First-principles data

formula, symmetry, system, theory, remark, principal ⁷Li hyperfine value (smallest in size) [MHz], principal ⁷Li hyperfine value (middle in size) [MHz], principal ⁷Li hyperfine value (largest in size) [MHz]
monoclinic ZrO2, P21/c, "Li on Zr's site, charge -2, spin 1/2, about C1 symmetry, nucleus: Li with 5 O at 1.93 to 2.29 Å, part of the defect, 2.18 Å from the atom with the most spin", HSE06, this charge is never the stable one, 2.67, -3.76, -4.07
wurtzite GaN, P63mc, "Fe on Ga's site next to Li on Ga's site, charge -1, spin 3, about Cs symmetry, nucleus: Li with 3 N at 1.96 to 2.00 Å, part of the defect, 3.21 Å from the atom with the most spin", HSE06, a state with opposed spins is lower; not HSE06's ground state, 0.08, 1.14, -1.40
wurtzite AlN, P63mc, "Li on Al's site next to Zn on Al's site, charge 0, spin 3/2, about Cs symmetry, nucleus: Li with 4 N at 1.96 to 2.13 Å, part of the defect, 2.13 Å from the atom with the most spin", HSE06, -, -1.77, 2.12, 2.95
β-Ga2O3, C2/m, "F on O's site next to Li on Ga's site, charge +1, spin 1, on the Ga site with 4 O at a mean 1.84 Å and the O site with 3 Ga at a mean 1.91 Å, about Cs symmetry, nucleus: Li with 3 O at 1.83 to 1.93 Å and 1 F at 1.88 Å, part of the defect, 1.93 Å from the atom with the most spin", HSE06, -, -0.60, -2.93, -5.45